Simulation summary

At the mBJ level, Mg2BiSbN4 (space group Pmn21) shows a hole effective mass mh* harmonically averaged over directions of 0.629 m0.
At the r²SCAN level, PbCdRb₂ (space group Cmcm) (remark: doubtful: the gap is so narrow that the bands may be inverted) shows a hole effective mass mh* harmonically averaged over directions of 0.848 m0.